DFT results

At the HSE06 level, As substituting for Ge (site 1 of 3) in La2Pt3HfGe4 [C222] (1 in 12) (remark: doubtful: it includes the strain energy of another functional's geometry) shows a substitution energy of 0.11 eV.
At the MACE-MPA-0+D3(BJ) (machine-learned potential) level, Se on the P site (Se_P) in As5P [Aem2] (1 in 6) shows a substitution energy of -0.13 eV.
At the vdW-DF3-opt2 level, Ge on the B site (Ge_B) in BIn3N4 [P-43m] (1 in 8) (remark: doubtful: it includes the strain energy of another functional's geometry) shows a substitution energy of 0.31 eV.
According to r2SCAN, Ge on the Si site (Ge_Si) (next to 5 Si, 4 Ta and 1 W) in Si4TaW [C2/m] (1 in 24) has a substitution energy of 0.60 eV.